DFT results

| crystal | theory | remark | Δ‡H at 298 K (singlet PES, referenced to separated reactants) [kJ mol⁻¹] |
|---|---|---|---|
| gas-phase oxidative addition IrCp(CO) + NH3 → IrH(NH2)Cp(CO) | PBE0-D3(BJ)//ωB97X-D3(BJ) | the same calculation in ωB97M-V missed its lab check on activation energies; strong spin-orbit coupling is left out | -51.9 |